Computed values

Co$_{\mathrm{Ti}}$ in anatase (TiO$_2$) (charge 0, spin 1/2, about C2v symmetry, nucleus: Co with 6 O at 1.77 to 1.92 Å, part of the defect and with the most spin) was studied in HSE06 (remark: not checked against measurements; a lower, rearranged state exists), where its quadrupole coupling eQVzz/h of ⁵⁹Co equals -153 MHz and its field-gradient asymmetry η equals 0.37.